Computed values

PBE+SOC run on InAs in P4/mmm, on the lattice of InSb (remark: doubtful) finished: mean Fermi velocity = 9.961 10⁵ m/s
DFT-PBE run on Si5GeN8 in Pm (remark: doubtful) finished: formation energy = -0.91 eV/atom
DFT-r2SCAN run on SrMgS2 in P4/mmm finished: formation energy = -1.86 eV/atom
DFT-PBEsol run on Al₂GaP₂As in No. 44 finished: density = 3.410 g/cm³, mean distance to the nearest neighbour = 2.377 Å, lattice constant a = 3.912 Å, lattice constant b = 11.73 Å, lattice constant c = 5.529 Å, mean distance from the Al site to its 4 nearest neighbours = 2.394 Å
DFT-PBE run on CsGeI₂Br in No. 25 finished: density = 4.405 g/cm³, mean distance to the nearest neighbour = 3.136 Å
DFT (LDA) run on SnGe₄Si₇ in No. 8, uniaxially strained by +0.75% along [010] (remark: doubtful) finished: mean electron effective mass = 0.29 m_e
DFT-PBEsol run on L10 iron palladium in No. 123 finished: volume = 13.2 Å³/atom
DFT-PBEsol run on Hf₂ZrTiO₈ in No. 21, (001) plane strained biaxially by +4.5%, remaining dimensions unchanged (remark: doubtful) finished: mean electron effective mass = 1.05 m_e